Formula	Case	Method	Remark	Result
clean In0.5Ga0.5As(110) surface	surface As atom (bonded to 2 Ga and In, and to O of the adsorbate; 0.6 Å below the adsorbate-free surface's top heavy atom) beside intact adsorbed O3, coverage 0.69 per nm²	r²SCAN ΔSCF on r²SCAN+rVV10 geometries	its lab check passed, but had no case like this; the alloy is an ordered stand-in; at best metastable, as a reacted form is lower	binding energy offset of the arsenic 3d5/2 photoemission peak from the substrate's own peak 1.19 eV; initial-state As 3d5/2 chemical shift referenced to the substrate signal 1.04 eV; ΔBE_final(As 3d5/2) vs. substrate peak 0.15 eV
clean GaAs(110) surface	surface As atom (bonded to 3 Ga, and to Pt of the adsorbate; 0.2 Å below the adsorbate-free surface's top heavy atom) beside intact adsorbed Pt(MeCp)Me3, coverage 0.74 per nm²	HSE06 ΔSCF on r²SCAN+rVV10 geometries	its lab check passed, but had no case like this; partly dissociated, with a bond stretched by over 18%	binding energy offset of the arsenic 3d5/2 photoemission peak from the substrate's own peak 0.08 eV